DFT results

A Zn atom (bonded to 5 O; 2.93 Å from the defect) at an O vacancy (charge 0; the missing O was bonded to 1 In and 2 Ga; nearest metals Ga at 1.6 Å, Ga at 1.8 Å, In at 2.3 Å, Zn at 2.9 Å and Zn at 3.0 Å) in InGaZnO$_4$ (amorphous) was studied in r2SCAN (remark: such values missed their lab check; a learned potential made the glass), where its ⁶⁷Zn quadrupole coupling C_Q (eQV_zz/h) equals -15.0 MHz and its quadrupolar asymmetry parameter η$_Q$ equals 0.32.